Calculated properties

Q: What does DD-PBE0 on HSE06 geometries give for the C-C pair (C_O–C_O) in beta-Ga2O3 [C2/m] (charge +1, spin 1/2, on the O site with 3 Ga at a mean 1.91 Å and the O site with 3 Ga at a mean 1.91 Å, about Ci symmetry, nucleus: O with 3 Ga at 1.83 to 1.92 Å, 2.9 Å from the atom with the most spin, mean of 2 alike)?
A: The isotropic ¹⁷O hyperfine coupling a is -7.04 MHz, the axial ¹⁷O hyperfine coupling b (A∥ = a + 2b) is -2.19 MHz, the quadrupole coupling eQVzz/h of ¹⁷O is 6.52 MHz and the net spin on the atom (in its Voronoi cell) is 0.011 electrons.

Q: What does r²SCAN give for a Ga atom (bonded to 5 O; 3.59 Å from the defect) at an O vacancy holding two H (charge 0; as two H on metals; the missing O was bonded to 3 Ga; nearest metals Ga at 1.9 Å, Ga at 2.1 Å, Ga at 2.6 Å, Ga at 3.0 Å and Ga at 3.4 Å) in amorphous ternary oxide containing gallium and zinc in a mole ratio of 5 to 1 (remark: such values missed their lab check; a learned potential made the glass)?
A: The quadrupole coupling C_Q of ⁷¹Ga is 19.3 MHz and the field-gradient asymmetry η is 0.76.

Task: estimate the G0W0@ωB97X-D3(BJ)//ωB97X-D3(BJ) result for gaseous SiMe2(OiPr) (name: isopropoxodimethylsilicon) (remark: not checked against measurements).
Answer: binding energy of occupied level 1 (counted from the highest, with levels of like energy grouped) 7.4 eV, binding energy of occupied level 2 (counted from the highest, with levels of like energy grouped) 10.4 eV, binding energy of occupied level 3 (counted from the highest, with levels of like energy grouped) 10.6 eV, binding energy of occupied level 4 (counted from the highest, with levels of like energy grouped) 10.9 eV, binding energy of occupied level 5 (counted from the highest, with levels of like energy grouped) 11.3 eV and binding energy of occupied level 6 (counted from the highest, with levels of like energy grouped) 11.4 eV

Task: estimate the optB86b-vdW on r2SCAN geometries result for Ge at the N position (Ge_N) in Ta2N [P-31m] (most stable of the symmetry-inequivalent sites, chemical-potential limits from the pure elements or the onset of spontaneous vacancies, other compounds neglected) (remark: not checked against measurements).
Answer: solution energy (Ta-rich, Ge from bulk Ge) 3.09 eV and solution energy (N-rich, Ge from bulk Ge) 6.19 eV

Task: estimate the CCSD(T)//ωB97X-D3(BJ) result for the gas-phase dissociative ionization e⁻ + PhPO3H2 → C6H6O3P (SMILES [O]P(=O)(O)c1ccccc1) + H⁺ + 2 e⁻ (parent molecule: phenylphosphonic acid) (remark: not checked against measurements).
Answer: thermochemical threshold energy at 0 K 18.51 eV

Q: What does RPBE//r2SCAN+rVV10 give for the reaction O-H* + BCl3 + NMe3 → O-BCl2* + NMe3·HCl (first ligand exchange) on α-cristobalite SiO2(101) at a hydroxyl coverage of 4.9 nm⁻² (one OH per silanol Si) (cell area 1.63 nm²) (remark: r2SCAN+rVV10 missed its lab check on barriers; a higher saddle may lie on the way; other bonds change too)?
A: The activation barrier (from the adsorbed state) is 0.59 eV, the transition-state energy (relative to the separated reactants) is -0.02 eV, the reverse barrier (largest rise from a minimum to a saddle) is 1.24 eV and the overall barrier (largest rise from any state to a later one, desorption included) is 0.59 eV.

Task: estimate the rev-vdW-DF2 on r2SCAN+rVV10 geometries result for the reaction Si-CH3 + CH3OH → Si-OCH3 + CH4 of one molecule with one Si-CH3 bond in OSG network (SiCOH) of composition Si22C22O33H66 with as many CH3 groups as silicon atoms (one bond chosen for product stability, 1.85 Å long, coordination 3 O + 1 C at the attacked Si and 3 H + 1 Si at the leaving C, angles to the bond at that C 111°, 111°, 112°) (remark: not checked against measurements; the glass is a bond-switching model).
Answer: energy of the molecule beside the bond before it reacts (relative to the free gas and the empty glass) 0.06 eV

Q: What does HSE06 ΔSCF on r2SCAN+rVV10 geometries give for an N atom (bonded to 2 C and Ta) of intact adsorbed Ta(NtBu)(NEt2)3 on Si(100)-p(2×2) (clean, buckled dimers) (adsorbate coverage of 0.42 per nm²) (remark: not checked against measurements; at best metastable, as a reacted form is lower)?
A: The core-level N 1s binding-energy shift (relative to N bonded to 2 C and Ta in gaseous Ta(NtBu)(NEt2)3) is 0.42 eV.

Q: What does ωB97X-D3(BJ) give for the abstraction (EtCp)Rh(CO)2 + CH3 → Rh(cyclo[C(CH2CH2)CHCHCHCH])(CO)2 + CH4 in the gas phase?
A: The C-H distance (reacting bond in the first reactant) is 1.10 Å, the C-H Mayer bond order (reacting bond in the first reactant) is 0.97, the Hirshfeld charge on the Rh in the first reactant is 0.21 e and the Hirshfeld charge on the C at the reaction site in the first reactant is -0.12 e.

Task: estimate the HSE result for Au at the Al position (Au_Al) in AlSb [F-43m] (remark: a further charge may be stable).
Answer: highest stable charge 0.00 e and lowest stable charge -2 e

Task: estimate the LDA result for a ZrS2-supported HfSSe layer (Se-Hf-S bottom to top) under the AbC AbC → AbC BcA sliding transition (sites labeled bottom to top, uppercase for anions and lowercase for cations, strained to the same lattice parameter) (remark: not checked against measurements).
Answer: peak interlayer shear stress (out of AbC AbC stacking) 665 MPa

Q: What does r2SCAN+rVV10 give for pyridine adsorbed on GaN(0001), with three F for every four top Ga atoms (undissociated, 0.95 molecules/nm²) (remark: the slab has an unscreened polarization field; a bond of the surface opens)?
A: The net Bader charge on the adsorbate is 0.23 e and the vacuum level shift on adsorption is -1.34 eV.

Task: estimate the rev-vdW-DF2 result for CH2OH adsorbed on the (110) face of molybdenum with an existing adlayer of 2.3 EtCp/nm² (supercell area of 1.75 nm²) (remark: this method missed its lab check on clean surfaces; the clean surface's cell may differ in width).
Answer: change in adsorption energy from the clean surface (positive if weaker) 0.33 eV

Q: What does B3LYP-D4/C-PCM give for the third intermediate in the aqueous cleavage of the Si-O bond of Si(CF3)(OH)2-OSiH3 (a cluster model of a low-k film or a silane's monolayer) by water (helped by H3PO4) (3 further explicit waters, etchant at 1 mol/L, associative path; at this point: adduct)?
A: The Si-O distance (bond to the leaving group) is 1.941 Å.

Q: What does r2SCAN-D4//ωB97X-D3(BJ) give for the product complex of the gas-phase ligand exchange Sc(N(CH3)2)3 + Zn(C2H5)2 → Sc(N(CH3)2)2(C2H5) + Zn(N(CH3)2)(C2H5) (singlet) (remark: not checked against measurements)?
A: The enthalpy at 298 K relative to the separated reactants is -123.4 kJ/mol.

Q: What does PBEsol on r2SCAN geometries give for an extra Mg atom in amorphous Ru80P20 (relaxed from the largest voids, mean over sites) (remark: not checked against measurements; a learned potential made the glass; other atoms move most in some hops; some hops end in hardly any well)?
A: The solution energy at the easiest hop's saddle (against bulk Mg) is 1.94 eV.

Q: What does rev-vdW-DF2 give for Sn dopant at the coincidence-site-lattice interface between Ru(0001) and two stacked graphene sheets (solute coverage of one atom per 0.82 nm², surface unit cells matched 13:16, relative rotation 13.9°, -1% and -1% strain on graphene) (remark: the same calculation in r2SCAN missed its lab check; an idealized interface, with no sites tried inside the graphene)?
A: The Rice-Wang change in the work of separation per solute atom (negative if embrittling) (solute on the Ru fracture surface) is -0.90 eV.

Q: What does r²SCAN give for a Ga atom (bonded to 5 O; to 4 O without the defect; 1.87 Å from the defect) at an O vacancy (charge +2; the missing O was bonded to 3 Ga; nearest metals Ga at 1.9 Å, Ga at 1.9 Å, Ga at 2.1 Å, Ga at 3.2 Å and Zn at 3.5 Å) in amorphous ternary oxide containing gallium and zinc in a mole ratio of 2 to 1 (remark: such values missed their lab check; a learned potential made the glass; includes a lasting rearrangement of the glass)?
A: The quadrupole coupling C_Q of ⁷¹Ga is 19.3 MHz and the field-gradient asymmetry η is 0.23.

Task: estimate the rev-vdW-DF2 result for the reaction CH3N(CH3)CH2C(CH3)O* → CH3N(CH3)CHC(CH3)O* + H* on Al/Cu-terminated η2-CuAl(001) (axes b < c < a) (remark: a much lower path may exist).
Answer: C-H distance in the transition state (breaking bond) 1.48 Å, magnitude of the transition state's imaginary frequency (rigid slab) 810 cm-1, net Bader charge on the adsorbate in the transition state -0.86 e and zero-point correction to the forward barrier -0.20 eV

Q: What does ωB97X-D3(BJ) give for the reaction of Si(CH3)4 with CH3CH2OH to form Si(CH3)3(OCH2CH3) and CH4 in the gas phase?
A: The Si-C distance (reacting bond in the first reactant) is 1.88 Å, the Si-C Mayer bond order (reacting bond in the first reactant) is 1.12, the Hirshfeld charge on the Si in the first reactant is 0.39 e, the H-O distance (reacting bond in the second reactant) is 0.96 Å and the H-O Mayer bond order (reacting bond in the second reactant) is 0.98.

Task: estimate the DD-PBE0 on HSE06 geometries result for the N-Se pair (N_As–Se_As) in zinc-blende GaAs (charge 0, spin 1/2, about Cs symmetry, nucleus: Ga with 1 N at 2.07 Å and 3 As at 2.49 to 2.50 Å, 3.29 Å from the atom with the most spin) (remark: this charge is never the stable one; the cell is far too small for this state; rough, as it's sensitive to the k-mesh; the isotropic part lacks core polarization).
Answer: isotropic ⁶⁹Ga hyperfine coupling a 102 MHz and axial ⁶⁹Ga hyperfine coupling b (A∥ = a + 2b) 4.25 MHz

Q: What does RPBE//rev-vdW-DF2 give for the reaction 0.6071 Mo5Si3(s) + SiH3N(CH3)2(g) → 1.036 MoSi2(s) + 1/4 Si3N4(s) + 2 MoC(s) + 9/2 H2(g) (remark: not checked against measurements)?
A: The electronic reaction energy is -0.29 eV, the reaction free energy with each gas at 1 bar (200 °C) is -2.55 eV, the reaction free energy with each gas at 1 bar (300 °C) is -2.87 eV and the reaction free energy with each gas at 1 bar (400 °C) is -3.20 eV.

Q: What does r2SCAN+rVV10 give for one N2 molecule in a-GeO2 (at one cell's bottleneck, in a ring of 8 Ge and 8 O atoms, centred 1.38 Å from the nearest atom of the undisturbed glass, closest contact N to O 2.63 Å, at the transition state) (remark: a learned potential made the glass; bonds of the glass change)?
A: The Bader charge of the molecule is -0.02 e, the bond length in the molecule is 1.112 Å, the largest displacement of an atom of the glass is 1.42 Å and the strain energy of the glass is 1.02 eV.

Task: estimate the LDA result for a SnS-type SnGeSSe monolayer with Ge and Se on top and Sn and S on the bottom (initialized with a polar distortion and relaxed) (remark: not checked against measurements).
Answer: lattice constant along the armchair axis 4.066 Å, lattice constant along the zigzag axis 3.962 Å, thickness between its outer atomic planes 2.66 Å, polar displacement of the metals along the armchair axis 0.211 Å, in-plane 2D polarization 230 pC/m and electrostatic potential step (vacuum above minus below) -0.424 V

Q: What does transition-state theory on RPBE with r2SCAN+rVV10's prefactor give for one Zr adatom at the A step of Al(111), the step with a square microfacet (remark: the same calculation in r2SCAN+rVV10 missed its lab check on barriers; the adatom is metastable, as it's lower once it enters or rearranges the surface; only a scale, as the barrier is under 3 kT)?
A: The rate per path of hopping on the terrace (100 °C) is 1.2e+11 s⁻¹, the rate per path of hopping on the terrace (250 °C) is 2.7e+11 s⁻¹ and the rate per path of hopping on the terrace (400 °C) is 4.2e+11 s⁻¹.

Task: estimate the HSE result for Mn at the Ti position (Mn_Ti) in anatase TiO2 (charge +1, spin 2, about Cs symmetry, nucleus: Ti with 6 O at 1.91 to 1.99 Å, 3.0 Å from the atom with the most spin) (remark: hardly checked against measurements for such a metal; a lower, rearranged state exists; a state with opposed spins is lower; the ground state is unsure).
Answer: principal ⁴⁷Ti hyperfine value (smallest in size) -0.94 MHz, principal ⁴⁷Ti hyperfine value (middle in size) -1.13 MHz, principal ⁴⁷Ti hyperfine value (largest in size) -1.62 MHz and core-polarization part of the isotropic ⁴⁷Ti hyperfine coupling 0.06 MHz

Task: estimate the r2SCAN-D4//ωB97X-D3(BJ) result for the gas-phase dissociative ionization e⁻ + BMe2Ph → BMePh + CH3⁺ + 2 e⁻ (remark: not checked against measurements).
Answer: thermochemical threshold energy at 0 K 14.22 eV

Task: estimate the r²SCAN result for the Mg-vacancy pair (Mg_Si–V_C) in 4H-SiC [P63mc] (4H polytype, charge 0, on the C site with 4 Si at 1.88 to 1.90 Å and the Si site with 4 C at 1.88 to 1.89 Å, atom: Mg with 3 C at 2.08 to 2.10 Å, part of the defect) (remark: the vacancy's electrons may be shared out unevenly).
Answer: Bader charge of Mg (ground state) 1.56 e

Q: What does HSE06 on r2SCAN geometries give for nickel interstitial in amorphous Ta3N5 (charge q = +1, EF − E_VBM = Eg/2, mean of the per-cell minimum-energy sites) (remark: not checked against measurements; a learned potential made the glass)?
A: The solution energy (against a free Ni atom) is -4.20 eV.

Q: What does RPBE//rev-vdW-DF2 give for the reaction Si2H6* → 2 SiH3* on Si-terminated PtSi(011) (axes b < a < c) precovered with 17.7 Pt per nm² (supercell area of 1.58 nm²) (remark: a bond is so stretched that an adsorbate may be little more than its pieces; only an estimate, as no saddle converged; a reactant or product has no intact minimum)?
A: The reverse activation barrier from the separately adsorbed products is 3.22 eV.

Task: estimate the RPBE on rescaled rev-vdW-DF2 geometries result for the Si-terminated tetragonal WSi2(112) surface with one Si atom at 2.5 Å depth replaced by Ir (remark: the same calculation in rev-vdW-DF2 missed its lab check on pure metals).
Answer: substitution energy (Ir taken from solid Ir, Si returned to solid Si) 1.50 eV and segregation energy (from the like site 4.4 Å deep, negative if this site is favored) -0.72 eV

Q: What does HSE give for H-decorated B_Si near the (001) Si–SiO2 interface (Si side of interface 1, d = 0.6 Å) (remark: one site in one model)?
A: The net spin moment (charge state -2) is 0.00 μB.